Simulation summary

Sn$_2$VMo$_2$Se$_{10}$ (P$\bar{3}$m1)
functional: TM
D(E) averaged from about 0.4 eV below to about 0.4 eV above E$_F$: 0.538 states/eV per atom
spin polarization near the Fermi level: 27.34 %
maximum atom-resolved spin moment: 1.416 μB